Calculated properties

C10H10O4 [P21/c] / r²SCAN+rVV10 shifted to the HSE06 gap / absorption threshold for vertical transitions at α = 1 μm⁻¹ 5.48 eV / calculated onset energy in excess of the band gap E_g 0.04 eV / absorption threshold for vertical transitions at α = 10 μm⁻¹ 5.67 eV / direct-transition absorption coefficient α(589 nm) 0.00 per μm / maximum theoretical PV efficiency for a 0.5-micrometer-thick absorber (direct absorption only) 0.0 %
Li4MgReO6 [C2] / r²SCAN / electron effective mass m_n* (density of states) 7.4 m₀ / CB effective density of states at 300 K 5e+20 cm^-3 / spacing of the two lowest conduction bands in the spin channel of the CBM 0.11 eV / valence-band hole effective mass 11 m₀ / hole DOS mass m_dh 14 m₀ / N_V (300 K) 1.3e+21 cm^-3
Y2Co3Al9 [Cmcm] / r²SCAN / Fermi-level density of states 0.41 per eV per atom
C13H15NO5 [P-1] / r²SCAN+rVV10 / minimum C–H interatomic distance 1.08 Å / minimum C–N interatomic distance 1.16 Å / minimum O–N interatomic distance 1.22 Å / minimum C–O interatomic distance 1.35 Å / shortest C–C bond length 1.38 Å